First-principles data

1. Rb2YF5 [Pnma]: r2SCAN shifted to the HSE06 gap E$_{onset}$ (direct absorption, α = 1/μm) 9.09 eV, calculated absorption edge offset above E$_g$ 0.19 eV, E$_{onset}$ (direct absorption, α = 10/μm) 9.98 eV, α$_{direct}$ at λ = 589 nm 0.00 per μm, photovoltaic efficiency limit of a 0.5 μm film from direct optical transitions 0.0 %
2. KCeVO5 [C2/c]: r2SCAN shifted to the HSE06 gap E$_{onset}$ (direct absorption, α = 1/μm) 4.27 eV, calculated absorption edge offset above E$_g$ 0.35 eV, E$_{onset}$ (direct absorption, α = 10/μm) 4.54 eV, α$_{direct}$ at λ = 589 nm 0.00 per μm, photovoltaic efficiency limit of a 0.5 μm film from direct optical transitions 0.0 %
3. SiH$_2$ClF [Cmc2$_1$, orthorhombic]: r2SCAN+rVV10 shifted to the HSE06 gap E$_{onset}$ (direct absorption, α = 1/μm) 7.23 eV, calculated absorption edge offset above E$_g$ 0.52 eV, E$_{onset}$ (direct absorption, α = 10/μm) 8.07 eV, α$_{direct}$ at λ = 589 nm 0.00 per μm, photovoltaic efficiency limit of a 0.5 μm film from direct optical transitions 0.0 %
4. Na$_2$CaVO$_9$P$_2$ [Pnma, orthorhombic]: r2SCAN+U shifted to the HSE06 gap E$_{onset}$ (direct absorption, α = 1/μm) 4.16 eV, calculated absorption edge offset above E$_g$ 0.11 eV, E$_{onset}$ (direct absorption, α = 10/μm) 6.29 eV, α$_{direct}$ at λ = 589 nm 0.00 per μm, photovoltaic efficiency limit of a 0.5 μm film from direct optical transitions 0.0 %
5. CH$_7$N$_5$O$_3$ [P$\bar{1}$, triclinic]: r2SCAN+rVV10 shifted to the HSE06 gap E$_{onset}$ (direct absorption, α = 1/μm) 5.39 eV, calculated absorption edge offset above E$_g$ 0.18 eV, E$_{onset}$ (direct absorption, α = 10/μm) 5.49 eV, α$_{direct}$ at λ = 589 nm 0.00 per μm, photovoltaic efficiency limit of a 0.5 μm film from direct optical transitions 0.0 %
6. P$_2$N$_6$H$_{10}$S [P2$_1$/c, monoclinic]: r2SCAN+rVV10 shifted to the HSE06 gap E$_{onset}$ (direct absorption, α = 1/μm) 6.11 eV, calculated absorption edge offset above E$_g$ 0.46 eV, E$_{onset}$ (direct absorption, α = 10/μm) 6.66 eV, α$_{direct}$ at λ = 589 nm 0.00 per μm, photovoltaic efficiency limit of a 0.5 μm film from direct optical transitions 0.0 %
7. monoclinic K$_{2}$ZnPd$_{2}$O$_{6}$ [No. 12]: r2SCAN shifted to the HSE06 gap E$_{onset}$ (direct absorption, α = 1/μm) 3.09 eV, calculated absorption edge offset above E$_g$ 0.02 eV, E$_{onset}$ (direct absorption, α = 10/μm) 3.56 eV, α$_{direct}$ at λ = 589 nm 0.00 per μm, photovoltaic efficiency limit of a 0.5 μm film from direct optical transitions 3.6 %
8. C8H6AgN3O2 [P21/c]: r2SCAN+rVV10 shifted to the HSE06 gap E$_{onset}$ (direct absorption, α = 1/μm) 3.76 eV, calculated absorption edge offset above E$_g$ 0.12 eV, E$_{onset}$ (direct absorption, α = 10/μm) 4.46 eV, α$_{direct}$ at λ = 589 nm 0.00 per μm, photovoltaic efficiency limit of a 0.5 μm film from direct optical transitions 0.4 %
9. aluminum metaphosphate [P$\bar{3}$c1, trigonal]: r2SCAN shifted to the HSE06 gap E$_{onset}$ (direct absorption, α = 1/μm) 8.93 eV, calculated absorption edge offset above E$_g$ 1.17 eV, E$_{onset}$ (direct absorption, α = 10/μm) 9.75 eV, α$_{direct}$ at λ = 589 nm 0.00 per μm, photovoltaic efficiency limit of a 0.5 μm film from direct optical transitions 0.0 %
10. RbSeO$_2$F [P2$_1$/m, monoclinic]: r2SCAN shifted to the HSE06 gap E$_{onset}$ (direct absorption, α = 1/μm) 4.97 eV, calculated absorption edge offset above E$_g$ 0.01 eV, E$_{onset}$ (direct absorption, α = 10/μm) 5.12 eV, α$_{direct}$ at λ = 589 nm 0.00 per μm, photovoltaic efficiency limit of a 0.5 μm film from direct optical transitions 0.0 %
11. MgSe [P63/m]: r2SCAN+rVV10 shifted to the HSE06 gap E$_{onset}$ (direct absorption, α = 1/μm) 3.96 eV, calculated absorption edge offset above E$_g$ 0.08 eV, E$_{onset}$ (direct absorption, α = 10/μm) 4.72 eV, α$_{direct}$ at λ = 589 nm 0.00 per μm, photovoltaic efficiency limit of a 0.5 μm film from direct optical transitions 0.1 %
12. GaSc$_3$O$_6$ [Cmc2$_1$, orthorhombic]: r2SCAN shifted to the HSE06 gap E$_{onset}$ (direct absorption, α = 1/μm) 6.09 eV, calculated absorption edge offset above E$_g$ 0.25 eV, E$_{onset}$ (direct absorption, α = 10/μm) 6.21 eV, α$_{direct}$ at λ = 589 nm 0.00 per μm, photovoltaic efficiency limit of a 0.5 μm film from direct optical transitions 0.0 %
13. YSmO$_2$Br$_2$ [P4mm, tetragonal]: r2SCAN+rVV10 shifted to the HSE06 gap (remark: 4f levels left out) E$_{onset}$ (direct absorption, α = 1/μm) 6.10 eV, calculated absorption edge offset above E$_g$ 0.54 eV, E$_{onset}$ (direct absorption, α = 10/μm) 6.35 eV, α$_{direct}$ at λ = 589 nm 0.00 per μm, photovoltaic efficiency limit of a 0.5 μm film from direct optical transitions 0.0 %
14. CsP$_4$H$_7$ [P1, triclinic]: r2SCAN shifted to the HSE06 gap E$_{onset}$ (direct absorption, α = 1/μm) 3.01 eV, calculated absorption edge offset above E$_g$ 0.21 eV, E$_{onset}$ (direct absorption, α = 10/μm) 3.48 eV, α$_{direct}$ at λ = 589 nm 0.00 per μm, photovoltaic efficiency limit of a 0.5 μm film from direct optical transitions 4.0 %
15. BaGa2O4 [Cc]: r2SCAN shifted to the HSE06 gap E$_{onset}$ (direct absorption, α = 1/μm) 4.76 eV, calculated absorption edge offset above E$_g$ 0.07 eV, E$_{onset}$ (direct absorption, α = 10/μm) 5.56 eV, α$_{direct}$ at λ = 589 nm 0.00 per μm, photovoltaic efficiency limit of a 0.5 μm film from direct optical transitions 0.0 %
16. AuBrF$_6$ [P2$_1$, monoclinic]: r2SCAN+rVV10 shifted to the HSE06 gap E$_{onset}$ (direct absorption, α = 1/μm) 4.05 eV, calculated absorption edge offset above E$_g$ 0.12 eV, E$_{onset}$ (direct absorption, α = 10/μm) 5.18 eV, α$_{direct}$ at λ = 589 nm 0.00 per μm, photovoltaic efficiency limit of a 0.5 μm film from direct optical transitions 0.0 %
17. WMg$_2$CuO$_6$ [P2$_1$/c, monoclinic]: r2SCAN shifted to the HSE06 gap E$_{onset}$ (direct absorption, α = 1/μm) 3.49 eV, calculated absorption edge offset above E$_g$ 0.05 eV, E$_{onset}$ (direct absorption, α = 10/μm) 3.53 eV, α$_{direct}$ at λ = 589 nm 0.00 per μm, photovoltaic efficiency limit of a 0.5 μm film from direct optical transitions 1.2 %
18. TaCa$_2$Na$_3$O$_6$ [C2/m, monoclinic]: r2SCAN shifted to the HSE06 gap E$_{onset}$ (direct absorption, α = 1/μm) 6.23 eV, calculated absorption edge offset above E$_g$ 0.28 eV, E$_{onset}$ (direct absorption, α = 10/μm) 6.36 eV, α$_{direct}$ at λ = 589 nm 0.00 per μm, photovoltaic efficiency limit of a 0.5 μm film from direct optical transitions 0.0 %
19. ordered LiIn$_{0.5}$Ga$_{0.5}$O$_2$ [P2/m, monoclinic]: r2SCAN shifted to the HSE06 gap E$_{onset}$ (direct absorption, α = 1/μm) 5.00 eV, calculated absorption edge offset above E$_g$ 0.45 eV, E$_{onset}$ (direct absorption, α = 10/μm) 5.49 eV, α$_{direct}$ at λ = 589 nm 0.00 per μm, photovoltaic efficiency limit of a 0.5 μm film from direct optical transitions 0.0 %
20. ThPaN3 [Pnma]: r2SCAN shifted to the HSE06 gap E$_{onset}$ (direct absorption, α = 1/μm) 3.35 eV, calculated absorption edge offset above E$_g$ 0.15 eV, E$_{onset}$ (direct absorption, α = 10/μm) 3.66 eV, α$_{direct}$ at λ = 589 nm 0.00 per μm, photovoltaic efficiency limit of a 0.5 μm film from direct optical transitions 2.1 %
21. WFe$_2$O$_6$ [Pnnm, orthorhombic]: r2SCAN+U shifted to the HSE06 gap E$_{onset}$ (direct absorption, α = 1/μm) 3.51 eV, calculated absorption edge offset above E$_g$ 0.33 eV, E$_{onset}$ (direct absorption, α = 10/μm) 3.74 eV, α$_{direct}$ at λ = 589 nm 0.00 per μm, photovoltaic efficiency limit of a 0.5 μm film from direct optical transitions 1.3 %
22. Rb2KPuF6 [C2/m]: r2SCAN shifted to the HSE06 gap E$_{onset}$ (direct absorption, α = 1/μm) 5.68 eV, calculated absorption edge offset above E$_g$ 2.28 eV, E$_{onset}$ (direct absorption, α = 10/μm) 5.95 eV, α$_{direct}$ at λ = 589 nm 0.00 per μm, photovoltaic efficiency limit of a 0.5 μm film from direct optical transitions 0.0 %
23. Ba$_5$Re$_3$O$_{18}$N [P6$_3$cm, hexagonal]: r2SCAN shifted to the HSE06 gap E$_{onset}$ (direct absorption, α = 1/μm) 4.30 eV, calculated absorption edge offset above E$_g$ 0.32 eV, E$_{onset}$ (direct absorption, α = 10/μm) 4.73 eV, α$_{direct}$ at λ = 589 nm 0.00 per μm, photovoltaic efficiency limit of a 0.5 μm film from direct optical transitions 0.0 %
24. PuAc$_2$Rb$_3$S$_6$ [C2/m, monoclinic]: r2SCAN+rVV10 shifted to the HSE06 gap E$_{onset}$ (direct absorption, α = 1/μm) 3.78 eV, calculated absorption edge offset above E$_g$ 0.77 eV, E$_{onset}$ (direct absorption, α = 10/μm) 4.65 eV, α$_{direct}$ at λ = 589 nm 0.00 per μm, photovoltaic efficiency limit of a 0.5 μm film from direct optical transitions 0.7 %